DFT results

Al2Ir2OsGe5 (I4/mmm, tetragonal) | r2SCAN | redness a* less yellowness b*: 6.0
MoLu2O6 (P2/c, monoclinic), temperature: 300 | HSE06 | lattice thermal conductivity in its best direction at 300 K by the Boltzmann equation in HSE06: 4.43 W/(m K) | mean lattice thermal conductivity with one isotope of each element at 300 K by the Boltzmann equation in HSE06: 3.73 W/(m K) | share of the heat-carrying phonons' scattering that is by four-phonon collisions at 300 K by the Boltzmann equation in HSE06: 4.6 % | free path beyond which half of the heat is carried at 300 K by the Boltzmann equation in HSE06: 34.6 nm | lattice thermal conductivity along a at 300 K by the Boltzmann equation in HSE06: 3.31 W/(m K) | lattice thermal conductivity along b at 300 K by the Boltzmann equation in HSE06: 4.43 W/(m K)